First-principles data

crystal, symmetry, case, theory, result
monoclinic Ag1 S4 Sn2 Y1, P2/m, "ε_[001] = +1%, uniaxial", DFT (PBEsol), strain energy Es 0.478 meV/atom; uniaxial stress (tension positive) 0.696 GPa
trigonal Mg1 O6 Te1 Zr1, P312, "+3% (112̄0) biaxial strain, out-of-plane dimension fixed", DFT (PBEsol), strain energy Es 14.91 meV/atom; mean in-plane stress σ∥ (positive = tensile) 5.931 GPa
fluorite-type PtSn2, Fm-3m, +2% biaxial strain in the (111) plane, PET-OMAD-S (machine-learned potential), strain energy Es 2.567 meV/atom; mean in-plane stress σ∥ (positive = tensile) 1.138 GPa
tetragonal niobium(III) nitride, I4₁md, "(001) biaxial strain, ε = +2.4%", DFT (PBEsol), strain energy Es 29.12 meV/atom; mean in-plane stress σ∥ (positive = tensile) 17.69 GPa
tetragonal K1 Li2 Rb1 Se2, P4mm, "(110) biaxial strain, ε = -3%", r2SCAN+D3(BJ), strain energy Es 9.694 meV/atom; mean in-plane stress σ∥ (positive = tensile) -2.238 GPa
stibnite Sb2S3, Pnma, +1.5% biaxial strain in the (001) plane, r2SCAN+D3(BJ), strain energy Es 2.228 meV/atom; mean in-plane stress σ∥ (positive = tensile) 0.946 GPa
rhombohedral Al1 As3 Ga4 Sb2, R3m, "(101̄0) biaxial strain, ε = -2.4%", DFT (PBEsol), strain energy Es 10.70 meV/atom; mean in-plane stress σ∥ (positive = tensile) -3.041 GPa
Pb3CdTe4, Pmmm, +2% biaxial strain in the (001) plane, BEEF-vdW, strain energy Es 5.819 meV/atom; mean in-plane stress σ∥ (positive = tensile) 1.338 GPa
dolomite (CaMgC₂O₆), -, "ε_[0001] = +1%, uniaxial", vdW-DF3-opt1, strain energy Es 0.229 meV/atom; uniaxial stress (tension positive) 0.849 GPa
orthorhombic strontium hafnium oxide, Cmcm, "(010) biaxial strain, ε = +1.5%", optPBE-vdW, strain energy Es 5.268 meV/atom; mean in-plane stress σ∥ (positive = tensile) 4.203 GPa
hexagonal perovskite barium nickel trioxide, -, "(0001) biaxial strain, ε = +2%", DFT (r2SCAN), strain energy Es 7.063 meV/atom; mean in-plane stress σ∥ (positive = tensile) 4.097 GPa
orthorhombic As1 Ir1 Te1, Pmn2₁, "+2% (100) biaxial strain, out-of-plane dimension fixed", DFT (PBEsol), strain energy Es 16.15 meV/atom; mean in-plane stress σ∥ (positive = tensile) 6.080 GPa
rhombohedral Bi2 Se6 Sr3, R3̄m, "under uniaxial strain of -1.5% in the [11̄00] direction, other dimensions fixed", MACE-MPA-0+D3(BJ) (machine-learned potential), strain energy Es 1.677 meV/atom; uniaxial stress (tension positive) -1.246 GPa
sphalerite zinc telluride, -, shear strain of +4.5% between the [110] and [001] directions, DFT (PBEsol), strain energy Es 5.703 meV/atom; shear stress component 1.450 GPa
c-boron nitride, -, "ε_[001] = +2%, uniaxial", DFT (r2SCAN), strain energy Es 5.568 meV/atom; uniaxial stress (tension positive) 15.24 GPa
InAl4P5, Imm2, +2.25% shear strain between [100] and [001], DFT (r2SCAN), strain energy Es 2.092 meV/atom; shear stress component 1.388 GPa